DFT results

RuI3(ads) on RuAl(100) with Al termination
functional: rev-vdW-DF2
remark: some starts fell apart, so it may be short-lived
shortest interfacial Ru–Al bond, adsorbate Ru to surface Al: 2.47 Å
shortest bond from adsorbate Ru to surface Ru: 2.92 Å
shortest interfacial I–Al bond, adsorbate I to surface Al: 2.75 Å
d_max(Ru-I) within the adsorbate: 2.92 Å